DFT results

CuAl₂(101) on top of CuSbS₂(001)
functional: r²SCAN+rVV10 with HSE06 band edges
remark: this method failed a lab check: a barrier's change between two metals on one substrate
Ec − EF at the interface: 0.39 eV
EF − Ev at the interface: 1.25 eV

Os/GaP(100) interface
functional: r²SCAN with HSE06 band edges
remark: this method failed a lab check: a barrier's change between two contacts on one III–V crystal; this method failed a lab check: a barrier's change between two nitrides or other such compounds on Si or Ge
Ec − EF at the interface: 0.99 eV
EF − Ev at the interface: 1.24 eV

monolayer MoSi2N4 on Cd(0001)
functional: r²SCAN+rVV10 with HSE06 band edges
remark: this method failed a lab check: a barrier's change between two contacts, against spectra
Ec − EF at the interface: 0.065 eV
EF − Ev at the interface: 2.312 eV

Zr₀.₈Si₀.₂O₁.₇₁N₀.₁₉/GaN gate stack
functional: r²SCAN with hybrid band edges
remark: a learned potential made the glass; this method failed a lab check: barrier for electrons
electron injection barrier: 1.491 eV

Rh(110) on top of SnSe₂(0001)
functional: r²SCAN+rVV10 with HSE06 band edges
remark: this method failed a lab check: a barrier's change between two metals on one substrate
Ec − EF at the interface: 0.16 eV
EF − Ev at the interface: 1.11 eV

ThNi₂(101̄1) on top of CaSnF₆(011̄2)
functional: r²SCAN+rVV10 with HSE06 band edges
remark: this method failed a lab check: a barrier's change between two metals on one substrate
Ec − EF at the interface: 0.63 eV
EF − Ev at the interface: 7.34 eV

Fm-3m Co2MnSi(110) on P-43m Cu3TaS4(110)
functional: r²SCAN+rVV10 with HSE06 band edges
remark: this method failed a lab check: a barrier's change between two metals on one substrate
Ec − EF at the interface: 1.36 eV
EF − Ev at the interface: 1.49 eV

Ta/Ga₂AsP(110) interface
functional: r²SCAN with HSE06 band edges
remark: this method failed a lab check: a barrier's change between two contacts on one III–V crystal; this method failed a lab check: a barrier's change between two nitrides or other such compounds on Si or Ge
Ec − EF at the interface: 1.39 eV
EF − Ev at the interface: 0.41 eV